DFT results

[r²SCAN] Rh3ZnIn3 (space group #166): L* = 82, CIE a* = -1, b* (CIELAB color) = 10, C* (CIELAB color) = 10
[r²SCAN] Ca4MgSi2N6 (space group #70): rigidity modulus = 54.5 GPa, modulus of elasticity in tension = 140 GPa, ν = 0.28, calculated density = 3.08 g/cc, bulk modulus B = 106 GPa, universal anisotropic index = 1.1
[r2SCAN+U] NiScF5 (space group #15): average QTAIM atomic volume of Ni = 9.0 Å^3, average QTAIM atomic volume of Sc = 8.2 Å^3, average QTAIM atomic volume of F = 14.4 Å^3
[r²SCAN] LaPd2Ga5 (space group #71): E_f = -0.64 eV atom⁻¹